Formula, Space group, Theory, Result
IrNbS4, #31, r²SCAN+rVV10, "hole eff. mass (b direction) 1.4 m0; m*h,a 1.5 m0; effective hole mass along the crystallographic c axis 5.0 m0"
Tm2HoCs3Se6, #12, r²SCAN+rVV10, "m*h,a 0.53 m0; hole eff. mass (b direction) 0.53 m0; hole effective mass mh* normal to the (001) plane 4.2 m0"
Ni3TiSn2P6O24, #146, r²SCAN+U, hole effective mass mh* in the (001) plane 13 m0; effective hole mass along the crystallographic c axis 11 m0
FrZnCmTe3, #63, r²SCAN+rVV10, "m*h,a 0.23 m0; effective hole mass along the crystallographic c axis 2.5 m0; hole eff. mass (b direction) 3.3 m0"
La2(CN2)NBr, Cmmm, r2SCAN, "effective hole mass along the crystallographic c axis 0.73 m0; hole eff. mass (b direction) 2.6 m0; m*h,a 4.3 m0"
cesium strontium bromide, #62, r²SCAN+rVV10, "hole eff. mass (b direction) 4.8 m0; effective hole mass along the crystallographic c axis 7.1 m0; m*h,a 8.6 m0"
RuZnLa2O6, #148, r2SCAN, hole effective mass mh* in the (001) plane 12 m0; effective hole mass along the crystallographic c axis 3.2 m0
ordered K0.5Na2.5Bi, #156, r²SCAN+rVV10, hole effective mass mh* in the (001) plane 1.0 m0; effective hole mass along the crystallographic c axis 47 m0
Cr2LuCsO8, #164, r2SCAN, hole effective mass mh* in the (001) plane 4.3 m0; effective hole mass along the crystallographic c axis 20 m0
CuYCaTeS2, #63, r2SCAN, "m*h,a 0.20 m0; effective hole mass along the crystallographic c axis 1.3 m0; hole eff. mass (b direction) 7.8 m0"
NpInCsCl6, #149, r²SCAN+rVV10, hole effective mass mh* in the (001) plane 4.2 m0; effective hole mass along the crystallographic c axis 4.5 m0
YLiGe2O6, #15, r2SCAN, effective hole mass 18° away from the [10−1] direction 2.5 m0; hole eff. mass (b direction) 4.0 m0; effective hole mass 15° away from the [101] direction 12 m0
Sr8AsP3Cl4, #166, r²SCAN+rVV10, hole effective mass mh* in the (001) plane 2.4 m0; effective hole mass along the crystallographic c axis 5.8 m0
TiYSbO6, #163, r2SCAN, hole effective mass mh* in the (001) plane 6.7 m0; effective hole mass along the crystallographic c axis 2.9 m0
Cs2GeI4, #139, r²SCAN+rVV10, hole effective mass mh* in the (001) plane 0.092 m0
U2H2I3Br, #156, r²SCAN+rVV10, hole effective mass mh* in the (001) plane 6.4 m0